Simulation summary

We ran DFT-LDA on As at the Bi position (AsBi) in Bi4Sc5Sn (space group I4/m, no. 87) (substitution level 1/12) (remark: doubtful: it includes the strain energy of another functional's geometry) and found that its substitutional energy is -1.09 eV.

We ran DFT-LDA on the (001) surface of YS2 (space group P21/c) (3.9 Å film) and found that its E_vac − E_CBM is 4.09 eV.